Calculated properties

crystal  case  method  remark  specific resistance added to the clean boundary's [fΩ m²]  specific resistance [fΩ m²]  mean electron reflection probability [%]  Landauer conductance per area [×10¹⁵ S/m²]
Ni_Ru at the Σ7 (321)[-111] STGB in CsCl-type RuAl  3.0 solutes per nm² of boundary  r2SCAN + Landauer transport  this method missed its lab check on pure metals' clean boundaries; may not be converged  -0.22  0.901  55.2  0.6128
Ag at the Σ3(111)[1-10] symmetric tilt CTB of fcc Rh  substitutional solute on the Rh site, 3.2 atoms nm⁻²  PBEsol + Landauer transport  the same calculation in r2SCAN missed its lab check on pure metals' clean boundaries; may not be converged  0.12  0.198  30.4  1.532
Ta at the Σ3(112)[1-10] symmetric tilt GB in fcc Ir  substitutional solute on the Ir site, 2.76 atoms nm⁻²  LAK + Landauer transport  the same calculation in r2SCAN missed its lab check on pure metals' clean boundaries; the solute hardly binds there; the solute's site lies off the boundary plane; may not be converged  0.133  0.737  59.2  0.8031
Ta at the Σ13 (320)[001] symmetric tilt grain boundary in fcc Cu  substituting for Cu, 1.45 solute atoms per nm²  PBEsol + Landauer transport  the same calculation in r2SCAN missed its lab check on pure metals' clean boundaries; may not be converged  0.302  0.417  32.8  0.7850
Mg substituting for Al at the Σ3 (111)[1-10] symmetric tilt grain boundary in CsCl-type NiAl  1.76 solutes per nm² of boundary  r2SCAN + Landauer transport  this method missed its lab check on pure metals' clean boundaries; may not be converged  0.109  0.809  46.6  0.5766
O at the Σ5 (310)[001] symmetric tilt boundary in body-centred cubic W  interstitial dopant, areal concentration 3.15×10¹⁸ m⁻²  PBEsol + Landauer transport  the same calculation in r2SCAN missed its lab check on pure metals' clean boundaries; the solute changed the boundary's structure; may not be converged  0.34  1.37  56.5  0.4136